DFT results

r2SCAN+rVV10 run on Y6CoBr10 in P-1 finished: modulus of rigidity = 15.1 GPa, modulus of elasticity = 37.4 GPa, ν = 0.24, density = 4.51 g/cm^3, bulk modulus −V(∂P/∂V) = 22.8 GPa, A^U = 0.98
r²SCAN run on La2Rh4SnAs3 in P-4m2 finished: ρ × λ (worst axis) = 23.0 ×10⁻¹⁶ Ω m²